Simulation summary

SrAg9Zn2 (211) surface [I4_1/amd, tetragonal] by r²SCAN -> γ_surf 0.92 J/m2
Cu2CdSnTe4 [I-42m], (110) surface by r²SCAN+rVV10 (remark: may be polar) -> γ_surf 0.50 J/m2